Simulation summary

[transition-state theory on r2SCAN-D4//PBE0-D3(BJ)] gas-phase reaction Ir(iPr-amd)(CO)2 + NH3 → Ir(NH2)(CO)2 + HiPr-amd, iPr-amd: N,N'-diisopropylacetamidinato (remark: not checked against measurements; the saddle lies below the separated products; the barrier from the reactants' complex may be much higher): log10 of the rate per molecule in s⁻¹ under 100 Pa of the co-reactant (300 °C) = -2.1, log10 of the rate per molecule in s⁻¹ under 100 Pa of the co-reactant (400 °C) = -0.4
[PBEsol + Kubo-Greenwood] VSi₂ (P6₂22, #180), random distribution of interstitial oxygen, 5.8 per 100 host sites, ferromagnetic initial configuration, static lattice, directionally averaged (remark: not checked against measurements; the host has few or slow carriers, so it may be off severalfold; the interstitials may not be on their most stable site; another site could change it twofold or more; not fully relaxed): residual resistivity of one spin channel alone (spin parallel to the starting moments) = 400 μΩ cm, residual resistivity of one spin channel alone (spin antiparallel to the starting moments) = 390 μΩ cm
[ωB97X-D3(BJ)] the transition state of the gas-phase protolysis Sc(Me-amd)3 + H2O2 → Sc(Me-amd)2(OOH) + HMe-amd, singlet path; HMe-amd: N,N'-dimethylacetamidine, Me-amd: N,N'-dimethylacetamidinate: Sc-N distance (breaking bond) = 2.19 Å, Sc-N Mayer bond order (breaking bond) = 0.79, H-O distance (breaking bond) = 1.14 Å, H-O Mayer bond order (breaking bond) = 0.65, Sc-O distance (forming bond) = 2.30 Å, Sc-O Mayer bond order (forming bond) = 0.75
[PBEsol on HSE06 geometries] anatase TiO₂ (I4₁/amd, #141), substitutional Ni on the Ti site (NiTi), charge -1, spin 1/2, about D2d symmetry, nucleus: Ni with 6 O at 1.85 to 1.99 Å, part of the defect and with the most spin (remark: transition-metal guests' couplings missed their lab check; much of the isotropic part may be the PAW potential's error; the orbital term is left out, and may be large): isotropic ⁶¹Ni hyperfine coupling a = 56.5 MHz
[RPBE//r2SCAN+rVV10] NH₂/NH-terminated β-Si₃N₄(0001) (6.0 NH₂/nm², 6.0 NH/nm²), etch step (*N)2(*NH)TiF + HCl(g) → (*N)2TiClF···*NH2 (HCl adding across the Ti-N back bond (to *NH); Ti in place of the reacting Si atom), simulation box with 1.50 nm² in-plane area (remark: not checked against measurements): reaction energy (from the separated reactants to the product) = -0.15 eV
[rev-vdW-DF2] an adlayer of acac on Ir(100), 1.19 nm² cell, acac: acetylacetonate (remark: at best metastable in rev-vdW-DF2; lies above a mixture of thinner and denser layers in rev-vdW-DF2): work function (4.2 per nm²) = 4.43 eV, mean Bader charge per adsorbate (4.2 per nm²) = -0.45 e
[r2SCAN ΔSCF] amorphous In2O3, In atom (neighbours O at 2.05, 2.06, 2.19 and 2.45 Å; H at 1.83 Å; nearest metal In at 3.12 Å; 1.83 Å from the defect) at an O vacancy holding one H (charge +1; as H on metal; the missing O was bonded to 4 In; nearest metals In at 2.0 Å, In at 2.3 Å, In at 2.4 Å, In at 2.8 Å and In at 4.0 Å) (remark: not checked against measurements; a learned potential made the glass; without the cell's charged background, about 0.2 eV higher per unit of positive charge): core-level In 3d binding-energy shift (relative to its element's mean in the defect-free film) = 0.65 eV
[r2SCAN+rVV10] Si₀.₅Ge₀.₅(100)(2×1) with two H per dimer (one on each atom), etch step (*Ge)2(*SiH)Ge• + IF5(g) → (*Ge)2(*SiH)GeF + IF4(g) (the dangling bond taking F from IF5), simulation box with 1.22 nm² in-plane area (remark: one random arrangement of the alloy): Ge-F distance at the transition state (a bond that the reaction forms) = 2.52 Å, F-I distance at the transition state (a bond that the reaction breaks) = 1.92 Å
[r2SCAN+rVV10] perovskite BaTiO3 with 1 Ga for Ti and 1 Ta for Ti in 8 formula units, lowest arrangement found, stress-free, space group Cm (remark: not checked against measurements): effective coordination number of Ti = 5.3, largest displacement of Ti from its ideal site = 0.18 Å, mean bond length of Ta = 1.992 Å, shortest bond of Ta = 1.971 Å, effective coordination number of Ta = 6, largest displacement of Ta from its ideal site = 0.04 Å
[transition-state theory on r2SCAN+rVV10 with PBEsol's prefactor] individual O atom on the (100) surface of Pd (remark: this method missed its lab check on barriers; the slab's magnetism may be an artefact): rate per path of hopping in the easiest direction (25 °C) = 1.4e+07 s⁻¹, rate per path of hopping in the easiest direction (100 °C) = 1.6e+08 s⁻¹, rate per path of hopping in the easiest direction (250 °C) = 2.5e+09 s⁻¹, rate per path of hopping in the easiest direction (400 °C) = 1.1e+10 s⁻¹
[HSE] α-quartz SiO₂, substitutional P on the Si site neighboring substitutional P on the Si site (PSi–PSi), total magnetization (μB): 0 for q = +2, 1 for q = +1 (remark: one charge is never the lowest (negative U); the pair isn't bound at some charges; one vibration describes it poorly; such values missed their lab check): Huang Rhys factor (charge +2, from the geometry of charge +1) = 94, effective phonon energy (charge +2, along the +2/+1 configuration coordinate) = 38 meV, effective phonon energy (charge +1, along the +2/+1 configuration coordinate) = 35 meV
[r2SCAN+rVV10 on r2SCAN geometries] Ag_i in a-SiOCN:H (11% H), q = 0, average of the lowest-energy sites of the cells (remark: not checked against measurements; the glass is a bond-switching model): solution energy (against bulk Ag) = 2.19 eV, solution energy (against a free Ag atom) = -0.98 eV
[r2SCAN on HSE06 geometries] β-Ga₂O₃ (C2/m, #12), substitutional Ca on the Ga site neighboring substitutional Cl on the O site (CaGa–ClO), charge +1, spin 1/2, on the O site with 3 Ga at a mean 1.91 Å and the Ga site with 6 O at a mean 2.00 Å, about C1 symmetry, nucleus: Cl with 2 Ga at 2.24 to 2.41 Å and 1 Ca at 2.55 Å, part of the defect, 3.39 Å from the atom with the most spin: quadrupole coupling eQVzz/h of ³⁵Cl = -19.9 MHz, net spin on the atom (in its Voronoi cell) = 0.000 electrons
[transition-state theory with Eckart tunneling on PBE0-D3(BJ)//ωB97X-D3(BJ)] the gas-phase protolysis Si(CH3)4 + HBr → SiBr(CH3)3 + CH4 (remark: the same calculation in ωB97M-V missed its lab check on rates): log10 of the rate constant in cm³ molecule⁻¹ s⁻¹ (100 °C, high-pressure limit) = -30.7, log10 of the rate constant in cm³ molecule⁻¹ s⁻¹ (200 °C, high-pressure limit) = -26.9, log10 of the rate constant in cm³ molecule⁻¹ s⁻¹ (300 °C, high-pressure limit) = -24.4, log10 of the rate constant in cm³ molecule⁻¹ s⁻¹ (400 °C, high-pressure limit) = -22.6
[RPBE] W (Im3̄m, #229), ordered alloy with As substituting for 1 of 16 W atoms, uncharged W₁₅As ordered cell, symmetry Pm-3m, pulled along [100] under uniaxial stress (remark: not checked against measurements; earlier instabilities weren't tested): ideal tensile strength (first peak of the true stress) = 21.7 GPa, engineering tensile strain at the peak stress = 13.6 %, change in the ideal tensile strength from the pure host's = -20.9 %
[r²SCAN] amorphous InZnO_x (In/Zn = 5/1), In atom (bonded to 4 O and 1 H; to 5 O without the defect; 2.37 Å from the defect) at an O vacancy with one H 2.1 Å away (charge -1; as H on metal; the missing O was bonded to 3 In; the metals nearest to the vacant site are In at 1.7 Å, In at 1.8 Å, In at 2.2 Å, In at 3.6 Å and In at 3.9 Å) (remark: such values missed their lab check, which had only other elements; a learned potential made the glass; the structure isn't a minimum in HSE06; metals trap two of the electrons, and in HSE06 such forms are almost never as stable as charge +1): quadrupole coupling C_Q of ¹¹⁵In = -343 MHz, field-gradient asymmetry η = 0.22